formula	symmetry	case	method	remark	formation energy with the Fermi level at midgap [eV]
ordered Hf$_{0.75}$Ti$_{0.25}$O$_2$	I$\bar{4}$2m, no. 121	Nb substitutional on Hf, 4d (0, 0.5, 0.25), growth limit minimizing the defect's ΔH$_f$	r2SCAN with HSE06 band edges	further charges may be stable	-0.91
Nb$_3$KO$_8$	Cmcm, no. 63	Hf substitutional on Nb, Wyckoff 4c, x = 0, y = 0.76, z = 0.25, in the chemical potential limit that most favors the defect	r2SCAN with HSE06 band edges	-	1.30
HfGe$_2$O$_6$	C2/c, no. 15	antisite Ge on the Hf sublattice, growth conditions most conducive to defect formation	r2SCAN with HSE06 band edges	-	0.95
alpha-W$_2$La$_2$O$_9$	-	Cl substitutional on O, Wyckoff 2i, x = 0.23, y = 0.82, z = 0.09, growth conditions giving the defect its lowest formation energy	r2SCAN with HSE06 band edges	further charges may be stable	0.12
TiMgLa$_2$O$_6$	P2$_1$/c, no. 14	Mn substitutional on Mg, growth conditions most conducive to defect formation	r2SCAN with HSE06 band edges	further charges may be stable	-1.05
MgGeO3	Pbca	Al on Ge's site, site 8c at 0.19 0.03 0.84, in the growth that favours it most	r2SCAN with HSE06 band edges	-	1.13
Wadsley–Roth Nb$_9$O$_{25}$P	I$\bar{4}$, no. 82	Hf substitutional on Nb, 8g site at (0.11, 0.22, -0.01), under growth conditions most favorable to the defect	r2SCAN with HSE06 band edges	By its imaginary polar vibration the perfect crystal would distort at 0 K, and these numbers are for the undistorted form	0.97
K2NiF4-type ZrBa$_2$O$_4$	-	Al substitutional on Zr, growth conditions most conducive to defect formation	r2SCAN with HSE06 band edges	further charges may be stable	0.22
Hg2GeO4	Fddd	Ge on Hg's site, in equilibrium with the phases into which the crystal would decompose	r2SCAN+rVV10 with HSE06 band edges	further charges may be stable	0.99
cubic ZrOS	-	Nb substitutional on Zr, growth conditions most conducive to defect formation	r2SCAN with HSE06 band edges	-	0.74
TeO$_2$	C2/c, no. 15	Nb substitutional on Te, growth conditions most conducive to defect formation	r2SCAN+rVV10 with HSE06 band edges	further charges may be stable	2.63
RbTiO(PO4)	Pna21	Nb on Ti's site, site 4a at 0.13 0.5 0.57, in the growth that favours it most	r2SCAN with HSE06 band edges	-	-1.56
SiP$_2$O$_7$	P6$_3$/m, no. 176	Nb substitutional on Si, growth conditions most conducive to defect formation	r2SCAN with HSE06 band edges	further charges may be stable	1.23
Y$_3$ONS$_2$	C2/m, no. 12	F substitutional on S, Wyckoff 4i, x = 0.22, y = 0, z = 0.15, growth conditions giving the defect its lowest formation energy	r2SCAN with HSE06 band edges	further charges may be stable	0.09
Ba3(BO3)P	P63/mmc	Be on B's site, in the growth that favours it most	r2SCAN with HSE06 band edges	-	0.15
double perovskite YBa$_2$SbO$_6$	Fm$\bar{3}$m, no. 225	antisite Ba on the Y sublattice, growth conditions most conducive to defect formation	r2SCAN with HSE06 band edges	further charges may be stable	0.34
PrNaO$_2$	I4$_1$/amd, no. 141	Mg substitutional on Pr, growth conditions most conducive to defect formation	r2SCAN with HSE06 band edges	-	0.69
Ga$_2$SrGe$_2$O$_8$	P2$_1$/c, no. 14	Al substitutional on Ge, 4e site, x = 0.06, y = 0.08, z = 0.74, in the growth limit that most favours the defect	r2SCAN with HSE06 band edges	further charges may be stable	1.36
In$_2$BaO$_4$	P2$_1$/c, no. 14	Pm substitutional on In, 4e site, x = 0.44, y = 0.25, z = 0.45, in the growth limit that most favours the defect	r2SCAN with HSE06 band edges	further charges may be stable	0.47
GaBaF$_5$	P2$_1$2$_1$2$_1$, no. 19	Mg substitutional on Ga, growth conditions most conducive to defect formation	r2SCAN with HSE06 band edges	further charges may be stable	-0.80
GaF3	R-3c	Mg on Ga's site, in the growth that favours it most	r2SCAN with HSE06 band edges	further charges may be stable	0.26
PdAg$_2$BaF$_6$	C2/m, no. 12	La substitutional on Ba, growth conditions most conducive to defect formation	r2SCAN with HSE06 band edges	further charges may be stable	1.46
polar orthorhombic HfO$_2$	Pca2$_1$, no. 29	N substitutional on O, 4a (0.13, 0.43, 0.36), allowed μ$_i$ giving the lowest defect ΔH$_f$	r2SCAN with HSE06 band edges	further charges may be stable	1.50
anatase (TiO$_2$)	-	Pt interstitial, growth conditions most conducive to defect formation	r2SCAN with HSE06 band edges	further charges may be stable	0.92